r2SCAN run on vanadium niobium carbide (VNbC2) (Pmm2) finished: N(E) within ~0.2 eV of E_F = 0.899 states/eV per atom, average Fermi velocity = 2.670 10⁵ m/s
PBEsol run on manganese germanide (Mn2Ge) (P63/mmc), (0001) biaxial strain, ε_∥ = +1%, ε_⊥ = 0 finished: N(E) within ~0.2 eV of E_F = 0.924 states/eV per atom, spin polarization near the Fermi level = -17.92 %, maximum local spin moment = 2.268 μ_B, strain-induced change in total energy = 3.216 meV per atom, avg. in-plane stress (+ = tension) = 4.356 GPa
PBEsol run on hafnium titanium ruthenium nitride (HfTiRuN3) (I4mm), with the lattice vectors of HfTiNbN3 finished: N(E) within ~0.2 eV of E_F = 0.406 states/eV per atom, Drude plasma energy ħω_p averaged over directions = 5.005 eV, ab-plane unscreened plasma frequency = 5.924 eV, unscreened plasma frequency along c = 2.224 eV, directionally averaged resistivity–mean free path product = 11.82 10⁻¹⁶ Ω m², resistivity–mean free path product in the basal plane = 8.479 10⁻¹⁶ Ω m²
r2SCAN+rVV10 run on intermetallic YCu2Zn3 (P6/mmm) finished: N(E) within ~0.2 eV of E_F = 0.439 states/eV per atom
optB88-vdW run on La4Sc (R-3m), at 2 GPa finished: N(E) within ~0.2 eV of E_F = 1.501 states/eV per atom
PBEsol run on intermetallic Ti4PdAg (Cmmm) finished: N(E) within ~0.2 eV of E_F = 0.584 states/eV per atom, G_Hill = 54.77 GPa, VRH Young's modulus = 145.4 GPa, Poisson's ratio (Voigt–Reuss–Hill average) = 0.327, polycrystalline longitudinal elastic wave velocity v_l = 5.531 km s⁻¹, polycrystalline shear wave velocity = 2.802 km s⁻¹
WC run on ordered Ba0.5Sr0.5FeN3 (Fm-3m) finished: N(E) within ~0.2 eV of E_F = 0.974 states/eV per atom, spin polarization near the Fermi level = 25.86 %, maximum local spin moment = 1.651 μ_B
SCAN+rVV10 run on indium rhodium nickel carbide (InRh2NiC) (P4/mmm) finished: N(E) within ~0.2 eV of E_F = 0.572 states/eV per atom